Computed values

Q: What does r2SCAN meta-GGA give for orthorhombic LiIrB [Fddd, #70]?
A: The quadrupole coupling size (Ir) is 554 MHz and the highest NQR line (Ir) is 277 MHz.

Q: What does r2SCAN meta-GGA give for the 193Ir Mössbauer spectrum of Ti2Nb2Ir [I4/mmm]?
A: The quadrupole splitting (Ir) is -3.77 mm/s, the field gradient Vzz (Ir) is -24.4 ×10²¹ V/m² and the field gradient's asymmetry (Ir) is 0.00.

Q: What does r2SCAN with spin–orbit coupling give for monoclinic NiPt₈Au₂ [C2/m, #12]?
A: The orbital moments (spins along b, Ni) is 0.009 μB, the orbital moments (spins along b, Au) is 0.003 μB, the orbital moments (spins along [0.15 0 1], Ni) is 0.019 μB and the orbital moments (spins along [0.15 0 1], Au) is 0.003 μB.

Task: estimate the r2SCAN meta-GGA result for orthorhombic LaNiAuAl₅ [Imm2, #44].
Answer: field gradient Vzz (Au) 4.49 ×10²¹ V/m², field gradient's asymmetry (Au) 0.14, quadrupole coupling size (Au) 59.3 MHz and highest NQR line (Au) 29.8 MHz

Task: estimate the r2SCAN with HSE06 band edges result for substitutional calcium on the sodium site in cubic Na₃OCl [Pm-3m, #221] (at the defect's most favorable μ limit) (remark: further charges may be stable).
Answer: formation energy with Fermi level in mid gap 0.07 eV

Task: estimate the r2SCAN with HSE06 band edges result for W on Ta's site in Ba5Ta4O15 [P-3m1] (site 2c at 0 0 0.31, in the growth that favours it most) (remark: further charges may be stable).
Answer: formation energy with Fermi level in mid gap -1.23 eV

Task: estimate the r2SCAN with HSE06 band edges result for the scandium self-interstitial in monoclinic ScVO₂(SeO₃)₂ [P2₁/c, #14] (remark: further charges may be stable).
Answer: zero phonon line (electron capture at charge +3) 2.01 eV

Q: What does r2SCAN with spin–orbit coupling give for electrons in Ba2SnS3F2 [Pnma]?
A: The Seebeck coefficient at 300 K (doping 1e+18 per cm³) is -519 μV/K, the Seebeck coefficient at 300 K (doping 1e+19 per cm³) is -324 μV/K, the Seebeck coefficient at 300 K (doping 1e+20 per cm³) is -150 μV/K and the Seebeck coefficient at 300 K (doping 1e+21 per cm³) is -24 μV/K.

Task: estimate the r2SCAN meta-GGA result for the 193Ir Mössbauer spectrum of tetragonal SrIrPtGa₂ [P4/nmm, #129].
Answer: quadrupole splitting (Ir) -1.98 mm/s, field gradient Vzz (Ir) -12.9 ×10²¹ V/m² and field gradient's asymmetry (Ir) 0.00

Q: What does r2SCAN meta-GGA give for CaYIrO6 [P-31c]?
A: The field gradient Vzz (Ir) is 12.2 ×10²¹ V/m², the field gradient's asymmetry (Ir) is 0.00, the quadrupole coupling size (Ir) is 241 MHz and the highest NQR line (Ir) is 121 MHz.

Q: What does r2SCAN with HSE06 band edges give for W on In's site in ZnInGaO4 [R3m] (remark: further charges may be stable)?
A: The transition level above valence band (+3/+2) is 2.07 eV, the transition level below conduction band (+3/+2) is 0.94 eV, the transition level above valence band (+2/+1) is 2.74 eV and the transition level below conduction band (+2/+1) is 0.27 eV.

Task: estimate the r2SCAN with HSE06 band edges result for substitutional manganese on the antimony site in rhombohedral Ba₂LaSbO₆ [R-3, #148] (at the defect's most favorable μ limit).
Answer: formation energy with Fermi level in mid gap -0.14 eV

Q: What does r2SCAN meta-GGA give for tetragonal Sc₂RhPt [P4/mmm, #123]?
A: The field gradient Vzz (Pt) is -1.90 ×10²¹ V/m² and the field gradient's asymmetry (Pt) is 0.00.

Task: estimate the r2SCAN with HSE06 band edges result for substitutional hafnium on the lutetium site in orthorhombic Lu₂ZrO₅ [Cmcm, #63] (at the defect's most favorable μ limit).
Answer: formation energy with Fermi level at valence band top (charge 0) 0.91 eV

Task: estimate the r2SCAN with spin–orbit coupling result for holes in InAsTe3 [P21/m] (remark: The undoped crystal's own electrons and holes change the coefficient by 10 μV/K or more up to 10²⁰ per cm³ at 300 K, up to 10²¹ at 600 K and up to 10²¹ at 900 K, and the second set's often at heavier doping and lower temperature too. Those values, of which some even have their sign reversed, hang on the overlap, and on giving electrons and holes the same relaxation time. r2SCAN can close a real gap. HSE06 gives these bands a gap of 0.09 eV).
Answer: highest power factor over relaxation time (900 K) 37 ×10¹⁰ W/(m K² s)

Task: estimate the r2SCAN meta-GGA result for orthorhombic TiRhAu [Cmcm, #63].
Answer: field gradient Vzz (Au) 12.3 ×10²¹ V/m², field gradient's asymmetry (Au) 0.83, quadrupole coupling size (Au) 163 MHz and highest NQR line (Au) 90.4 MHz

Q: What does r2SCAN with spin–orbit coupling give for monoclinic ordered SnSe₀.₂₅S₀.₇₅ [Pm, #6] (remark: The undoped crystal's own electrons and holes change the coefficient by 10 μV/K or more up to 10¹⁸ per cm³ at 900 K, and the second set's often at heavier doping and lower temperature too. Those values hang on the gap, and on giving electrons and holes the same relaxation time. r2SCAN usually makes a gap too narrow. HSE06 gives these bands a gap of 0.99 eV)?
A: The undoped Seebeck coefficient (best conducting, 600 K) is -13 μV/K.

Q: What does GW (G0W0 from r2SCAN) give for CuInW2O8 [C2/c]?
A: The calculated band gap is 1.16 eV.

Q: What does r2SCAN meta-GGA give for monoclinic CaP₂N₄ [Cc, #9]?
A: The rms displacement at 298 K (Ca, a) is 0.076 Å, the rms displacement at 298 K (Ca, b) is 0.102 Å, the rms displacement at 298 K (Ca, c) is 0.093 Å, the rms displacement at 298 K (P, a) is 0.058 Å, the rms displacement at 298 K (P, b) is 0.059 Å and the rms displacement at 298 K (P, c) is 0.056 Å.

Task: estimate the r2SCAN with HSE06 band edges result for antisite tantalum on the magnesium sublattice in orthorhombic MgTa₂O₆ [Pbcn, #60] (remark: further charges may be stable).
Answer: unpaired electrons (charge -2) 1

Q: What does r2SCAN meta-GGA give for tetragonal Mn₂IrS₄ [P4₁22, #91]?
A: The field gradient Vzz (Ir) is -6.11 ×10²¹ V/m², the field gradient's asymmetry (Ir) is 0.39, the quadrupole coupling size (Ir) is 121 MHz and the highest NQR line (Ir) is 61.8 MHz.

Q: What does revTPSS give for AlSb?
A: The bulk modulus is 54 GPa.
In the lab, AlSb (F-43m) shows a bulk modulus of 58.1 GPa.

Task: estimate the r2SCAN with HSE06 band edges result for substitutional nickel on the niobium site in orthorhombic KNb₃O₈ [Cmcm, #63] (at (0, 0.37, 0.06), Wyckoff 8f, defect E_form minimized over allowed chemical potentials) (remark: further charges may be stable).
Answer: formation energy with Fermi level in mid gap 3.71 eV

Q: What does r2SCAN shifted to the HSE06 gap give for monoclinic NaLi₆IrO₆ [C2/m, #12]?
A: The refractive index at 589 nm is 1.37 and the direct absorption at 589 nm is 6.3 per μm.

Task: estimate the r2SCAN meta-GGA result for HfCoPt2 [I4/mmm].
Answer: field gradient Vzz (Pt) 3.74 ×10²¹ V/m² and field gradient's asymmetry (Pt) 0.00

Task: estimate the r2SCAN meta-GGA result for rhombohedral CsPd₂Hg [R-3m, #166].
Answer: field gradient Vzz (Pd) 3.92 ×10²¹ V/m²

Q: What does r2SCAN meta-GGA give for orthorhombic CrCo₅Pt₆ [Immm, #71]?
A: The mean Bader charge (Cr) is 1.11 e, the mean Bader charge (Co) is 0.55 e and the mean Bader charge (Pt) is -0.65 e.

Task: estimate the r2SCAN0 result for monoclinic LiV₃O₈ [P2₁/m, #11].
Answer: energy of formation -2.50 eV/atom

Q: What does r2SCAN meta-GGA give for monoclinic BaVS₃ [Cc, #9]?
A: The rms displacement along one axis at 0 K (Ba) is 0.045 Å, the rms displacement along one axis at 0 K (V) is 0.043 Å and the rms displacement along one axis at 0 K (S) is 0.057 Å.

Q: What does r2SCAN meta-GGA give for trigonal SrBiTeO₆ [P-31c, #163]?
A: The calculated least direct gap is 0.45 eV and the calculated band gap with spin-orbit coupling is 0.28 eV.

Q: What does r2SCAN meta-GGA give for tetragonal Ti₃AuIn₂ [P4/mmm, #123]?
A: The field gradient Vzz (Au) is -24.7 ×10²¹ V/m², the field gradient's asymmetry (Au) is 0.00, the quadrupole coupling size (Au) is 327 MHz and the highest NQR line (Au) is 163 MHz.

Q: What does r2SCAN meta-GGA give for orthorhombic LiPu₂N₃ [Immm, #71]?
A: The field gradient Vzz (Li) is -0.32 ×10²¹ V/m², the field gradient's asymmetry (Li) is 0.29, the quadrupole coupling size (Li) is 0.314 MHz and the highest NQR line (Li) is 0.159 MHz.